Computed values

compound, space group, system, functional, remark, result
ordered Sn0.25Ge0.75O2, Immm, -, r2SCAN, -, r2SCAN Boltzmann-transport lattice thermal conductivity κl along the best-conducting direction at 300 K 29.41 W/m·K
aluminum orthoborate, C2/m, temperature: 300, r2SCAN, -, "r2SCAN Boltzmann-transport lattice thermal conductivity κl along the best-conducting direction at 300 K 57.03 W/m·K; directionally averaged lattice thermal conductivity κl at 300 K for a monoisotopic composition (Peierls–Boltzmann equation, r2SCAN) 45.65 W/m·K; four-phonon scattering fraction for heat-carrying modes at 300 K from the Boltzmann transport equation with r2SCAN 3.7 %; phonon MFP at 50% of cumulative κL at 300 K from the Boltzmann transport equation with r2SCAN 67.6 nm; aa component of the lattice thermal conductivity tensor at 300 K (BTE with r2SCAN force constants) 24.18 W/m·K; b-axis lattice thermal conductivity at 300 K from the Boltzmann transport equation with r2SCAN 57.03 W/m·K"
CdGa2SiN4, Pmn21, temperature: 300, r2SCAN+rVV10, -, "r2SCAN Boltzmann-transport lattice thermal conductivity κl along the best-conducting direction at 300 K 43.50 W/m·K; directionally averaged lattice thermal conductivity κl at 300 K for a monoisotopic composition (Peierls–Boltzmann equation, r2SCAN) 41.36 W/m·K; four-phonon scattering fraction for heat-carrying modes at 300 K from the Boltzmann transport equation with r2SCAN 3.5 %; phonon MFP at 50% of cumulative κL at 300 K from the Boltzmann transport equation with r2SCAN 598.2 nm; aa component of the lattice thermal conductivity tensor at 300 K (BTE with r2SCAN force constants) 40.71 W/m·K; b-axis lattice thermal conductivity at 300 K from the Boltzmann transport equation with r2SCAN 34.40 W/m·K"
Sr2EuMgSi2O8, P2/c, temperature: 300, r2SCAN, without scattering by spins, "r2SCAN Boltzmann-transport lattice thermal conductivity κl along the best-conducting direction at 300 K 1.49 W/m·K; directionally averaged lattice thermal conductivity κl at 300 K for a monoisotopic composition (Peierls–Boltzmann equation, r2SCAN) 1.44 W/m·K; aa component of the lattice thermal conductivity tensor at 300 K (BTE with r2SCAN force constants) 1.44 W/m·K; b-axis lattice thermal conductivity at 300 K from the Boltzmann transport equation with r2SCAN 1.44 W/m·K; c-axis lattice thermal conductivity at 300 K from the Boltzmann transport equation with r2SCAN 1.43 W/m·K"
strontium tellurite, C2/c, temperature: 300, r2SCAN, -, "r2SCAN Boltzmann-transport lattice thermal conductivity κl along the best-conducting direction at 300 K 1.49 W/m·K; directionally averaged lattice thermal conductivity κl at 300 K for a monoisotopic composition (Peierls–Boltzmann equation, r2SCAN) 1.11 W/m·K; four-phonon scattering fraction for heat-carrying modes at 300 K from the Boltzmann transport equation with r2SCAN 15.3 %; phonon MFP at 50% of cumulative κL at 300 K from the Boltzmann transport equation with r2SCAN 23.2 nm; aa component of the lattice thermal conductivity tensor at 300 K (BTE with r2SCAN force constants) 0.87 W/m·K; b-axis lattice thermal conductivity at 300 K from the Boltzmann transport equation with r2SCAN 0.98 W/m·K"
CsBaSb, P63/mmc, temperature: 300, r2SCAN, -, "r2SCAN Boltzmann-transport lattice thermal conductivity κl along the best-conducting direction at 300 K 0.75 W/m·K; directionally averaged lattice thermal conductivity κl at 300 K for a monoisotopic composition (Peierls–Boltzmann equation, r2SCAN) 0.73 W/m·K; four-phonon scattering fraction for heat-carrying modes at 300 K from the Boltzmann transport equation with r2SCAN 16.0 %; phonon MFP at 50% of cumulative κL at 300 K from the Boltzmann transport equation with r2SCAN 7.7 nm; aa component of the lattice thermal conductivity tensor at 300 K (BTE with r2SCAN force constants) 0.73 W/m·K; b-axis lattice thermal conductivity at 300 K from the Boltzmann transport equation with r2SCAN 0.73 W/m·K"
LaScSe3, Pnma, temperature: 300, r2SCAN, -, "r2SCAN Boltzmann-transport lattice thermal conductivity κl along the best-conducting direction at 300 K 1.87 W/m·K; directionally averaged lattice thermal conductivity κl at 300 K for a monoisotopic composition (Peierls–Boltzmann equation, r2SCAN) 1.61 W/m·K; four-phonon scattering fraction for heat-carrying modes at 300 K from the Boltzmann transport equation with r2SCAN 11.8 %; phonon MFP at 50% of cumulative κL at 300 K from the Boltzmann transport equation with r2SCAN 14.5 nm; aa component of the lattice thermal conductivity tensor at 300 K (BTE with r2SCAN force constants) 1.87 W/m·K; b-axis lattice thermal conductivity at 300 K from the Boltzmann transport equation with r2SCAN 1.52 W/m·K"
ordered In0.5Ga0.5S, Pnma, temperature: 300, r2SCAN+rVV10, -, "r2SCAN Boltzmann-transport lattice thermal conductivity κl along the best-conducting direction at 300 K 10.02 W/m·K; directionally averaged lattice thermal conductivity κl at 300 K for a monoisotopic composition (Peierls–Boltzmann equation, r2SCAN) 5.97 W/m·K; four-phonon scattering fraction for heat-carrying modes at 300 K from the Boltzmann transport equation with r2SCAN 7.0 %; phonon MFP at 50% of cumulative κL at 300 K from the Boltzmann transport equation with r2SCAN 88.1 nm; aa component of the lattice thermal conductivity tensor at 300 K (BTE with r2SCAN force constants) 2.79 W/m·K; b-axis lattice thermal conductivity at 300 K from the Boltzmann transport equation with r2SCAN 10.02 W/m·K"